Simulation summary

PtCaGe$_{2}$ [Immm] by r2SCAN meta-GGA → absorption of a small sphere in water (400 to 700 nm) 17 μm²/μm³, absorption of a small sphere in water (700 to 1350 nm) 6.8 μm²/μm³
Pd$_{3}$La$_{4}$Si [Pmm2] by r2SCAN meta-GGA → colour CIELAB (L*) 76, colour CIELAB (a*) 0.00, colour CIELAB (b*) 6, colour CIELAB (C*) 6
LaMgAuAl2 [Imm2] by r2SCAN meta-GGA → bulk modulus 77 GPa
MnKAs [P4/nmm] by r2SCAN with spin–orbit coupling → magnetic anisotropy constant 0.50 MJ/m³, magnetic anisotropy energy 0.23 meV per magnetic atom
AlNb$_{2}$Zr [P4/mmm] by r2SCAN meta-GGA → formation energy -0.20 eV per atom
In$_{3}$La$_{10}$Sb$_{3}$ [P$\bar{6}$2m] by r2SCAN meta-GGA → field gradient Vzz (In) 2.83 ×10²¹ V/m², field gradient's asymmetry (In) 0.32, quadrupole coupling size (In) 52.9 MHz, highest NQR line (In) 8.74 MHz, field gradient Vzz (Sb) -6.42 ×10²¹ V/m², field gradient's asymmetry (Sb) 0.87
Al$_{2}$Pd$_{2}$Ca [I4/mmm] by r2SCAN meta-GGA → interband ε2 (0.5 eV) 84, interband ε2 (0.75 eV) 67, interband ε2 (1 eV) 43, interband ε2 (1.25 eV) 38, interband ε2 (1.5 eV) 19, interband ε2 (2 eV) 6.8
Co$_{4}$CuS$_{8}$ [F$\bar{4}$3m] by r2SCAN meta-GGA → formation energy -0.43 eV per atom
Ba3CaRh2O9 [C2/c] by HSE06 hybrid DFT → calculated least direct gap 0.88 eV
CeCrN2H [P4/mmm] by r2SCAN meta-GGA → nearest neighbours (Cr–H) 1.69 Å, nearest neighbours (Cr–N) 1.95 Å, nearest neighbours (Ce–N) 2.58 Å
GaAu$_{6}$Ca [P4/mmm] by r2SCAN meta-GGA → interband ε2 (0.5 eV) 72, interband ε2 (0.75 eV) 58, interband ε2 (1 eV) 58, interband ε2 (1.25 eV) 33, interband ε2 (1.5 eV) 22, interband ε2 (2 eV) 12
Sn$_{3}$Pt$_{2}$IrY$_{3}$ [P$\bar{6}$2m] by r2SCAN meta-GGA → states at the Fermi level per eV per atom of its element (Y 4d) 0.47, states at the Fermi level per eV per atom of its element (Ir 5d) 0.23, states at the Fermi level per eV per atom of its element (Pt 5d) 0.16, states at the Fermi level per eV per atom of its element (Sn 5s) 0.010, states at the Fermi level per eV per atom of its element (Sn 5p) 0.32
PuScNa$_{2}$Se$_{4}$ [P2/m] by r2SCAN+rVV10 → magnetisation 0.30 T
Ca2MgAg [Amm2] by r2SCAN meta-GGA → permittivity at 633 nm (ε1) -12, permittivity at 633 nm (ε2) 5.3
RbK2(CO3)2 [R-3m] by r2SCAN meta-GGA → mean Bader charge (Rb) 0.90 e, mean Bader charge (K) 0.88 e, mean Bader charge (C) 2.38 e, mean Bader charge (O) -1.24 e
Pd8Si2Sb [C2/m] by r2SCAN meta-GGA → nearest neighbours (Pd–Si) 2.39 Å, nearest neighbours (Pd–Sb) 2.66 Å
InAg$_{2}$ [I4/mmm] by r2SCAN meta-GGA → nearest neighbours (Ag–Ag) 2.88 Å, nearest neighbours (Ag–In) 2.95 Å
FeMgSc$_{3}$ [Pmma] by r2SCAN meta-GGA → states at the Fermi level per eV per atom of its element (Sc 3d) 0.80, states at the Fermi level per eV per atom of its element (Fe 3d) 0.53
CsKPbO3 [Cmcm] by r2SCAN meta-GGA → mean Bader charge (Cs) 0.85 e, mean Bader charge (K) 0.84 e, mean Bader charge (Pb) 1.94 e, mean Bader charge (O) -1.21 e
SO2Cl2 [Fdd2] by r2SCAN+rVV10 → energy above hull 0.0 meV/atom, cohesive energy 3.15 eV/atom, density 2.16 g/cm³
TlLiCs$_{2}$F$_{6}$ [Fm$\bar{3}$m] by r2SCAN with spin–orbit coupling → valence spin splitting 0.00 meV, valence spin splitting coefficient α 0.00 eV Å, conduction spin splitting 0.00 meV, conduction spin splitting coefficient α 0.00 eV Å
Pt$_{4}$Ti [P4/mmm] by r2SCAN meta-GGA → calculated band gap with spin-orbit coupling 0.00 eV
tungsten dioxydifluoride [Pmc2$_{1}$] by r2SCAN with spin–orbit coupling → valence spin splitting 0.00 meV, conduction spin splitting 120 meV, conduction spin splitting coefficient α 0.74 eV Å
SrEuCu2S2F2 [P4mm] by r2SCAN shifted to the HSE06 gap → refractive index at 589 nm (across c) 2.39, refractive index at 589 nm (along c) 2.23
Tc$_{6}$Rb$_{4}$S$_{13}$ [C2/c] by r2SCAN meta-GGA → elastic constant (C46) 0.2 GPa
ZrTi2Ni4Sb4 [I-42m] by HSE06 hybrid DFT → calculated least direct gap 1.39 eV, calculated band gap with spin-orbit coupling 0.91 eV, calculated least direct gap with spin-orbit coupling 1.35 eV
IrY$_{6}$I$_{10}$ [P$\bar{1}$] by r2SCAN+rVV10 → magnetic moment 0.06 μB per atom
AgRhSr$_{2}$ [P4/mmm] by r2SCAN meta-GGA → field gradient Vzz (Sr) -0.88 ×10²¹ V/m², field gradient's asymmetry (Sr) 0.00, quadrupole coupling size (Sr) 6.48 MHz, highest NQR line (Sr) 1.08 MHz, field gradient Vzz (Rh) 3.07 ×10²¹ V/m², field gradient's asymmetry (Rh) 0.00
Co$_{4}$FeZr [F$\bar{4}$3m] by r2SCAN meta-GGA → formation energy -0.15 eV per atom
Al$_{12}$Mg$_{16}$Ge [Cm] by r2SCAN meta-GGA → electrons per atom (filled shells, Al 3p) 3.0, band centre from the Fermi level (filled shells, Al 3p) -3.31 eV, electrons per atom (filled shells, Ge 4s) 1.7, band centre from the Fermi level (filled shells, Ge 4s) -8.20 eV, electrons per atom (filled shells, Ge 4p) 3.4, band centre from the Fermi level (filled shells, Ge 4p) -3.32 eV
Rh$_{6}$HfAs$_{4}$ [P$\bar{6}$m2] by r2SCAN meta-GGA → calculated band gap with spin-orbit coupling 0.00 eV
Pu$_{2}$RbBr$_{6}$ [P$\bar{3}$1m] by r2SCAN+rVV10 → bulk modulus 14 GPa